Simulation summary

We ran GLLB-SC on CaNaAuGeS4 in C2, #5 (remark: doubtful) and found that its electron effective mass m* is 0.69 m_0.
When Zr3NiO in Cmcm is calculated with SG4 (remark: doubtful: the average over energy may be far from the value at the Fermi level itself, and can even change the other way), the electronic density of states near the Fermi level (within about 0.2 eV) is 0.697 states/eV per atom.
We ran DFT (r2SCAN) on Sr3V2O8 in R-3m, #166 (+1.5% [1-100] uniaxial strain, lateral dimensions fixed) and found that its average nearest-neighbor distance is 1.891 angstrom, its min. O–1NN distance is 1.698 angstrom and its distance from oxygen to the furthest atom in its first coordination sphere is 1.724 angstrom.
When K2TcF6 in P-3m1 (on the lattice of Ag2TcF6) is calculated with DFT (LDA) (remark: doubtful: the average over energy may be far from the value at the Fermi level itself, and can even change the other way), the electronic density of states near the Fermi level (within about 0.2 eV) is 1.612 states/eV per atom.